Computed values

Sr2Sb2O7 weberite by r2SCAN => calculated band gap 2.3 eV; vs experiment: band gap = 4.0 eV (weberite)
BaMg2Ga2N4 in P4/m by HSE06 => calculated band gap 2.9 eV
cubic Y3In5O12 in Ia-3d by HSE06 => calculated band gap 3.5 eV
monoclinic La15BiMo8O48 in Cm by HSE06 => calculated band gap 4.7 eV
MnTiSe4 in P2/m by HSE06 => calculated band gap 0.0 eV
Er4PdHg in F-43m by r2SCAN+rVV10 (remark: 4f levels left out) => calculated band gap 0.0 eV
monoclinic Hg8Cd3OsTe8S4 in Cm by r2SCAN+rVV10 => calculated band gap 0.0 eV
orthorhombic Li2C2 in Immm by HSE06 => calculated band gap 4.7 eV
triclinic Sr7Al12TaO24Se2 in P1 by r2SCAN => calculated band gap 1.4 eV
monoclinic Al7SbC32N16H32Br24 in C2 by HSE06 => calculated band gap 2.5 eV
spinel CdSc2Se4 by r2SCAN => calculated band gap 0.9 eV
monoclinic Ca2InCl5 in P21/c by r2SCAN+rVV10 => calculated band gap 3.5 eV